Simulation summary

| crystal | symmetry | system | functional | result |
|---|---|---|---|---|
| Pt | Fm-3m | solute Fe on the (111) surface, unreconstructed, with the B step (close-packed, with a triangular microfacet), on the vicinal (332) surface with terraces 12.8 Å wide, one Fe per 8.3 Å of step, with Fe in place of a top-layer Pt atom in the terrace's middle | RPBE on rescaled PBEsol geometries | atomic magnetic moment of iron 3.3 μ_B |
| RhSi | Pnma | iron dopant on a rhodium site | RPBE on r2SCAN geometries | atomic magnetic moment of iron 1.59 μ_B |
| TiC | Fm-3m | iron diffusion by exchange with a vacancy, C-site substitutional–vacancy pair, vacancy also on the C site | optB86b-vdW on r2SCAN geometries | magnetic moment of Fe at the transition state 0 μ_B |
| Os | P6₃/mmc | substitutional iron | PBEsol on r2SCAN geometries | atomic magnetic moment of iron 0 μ_B |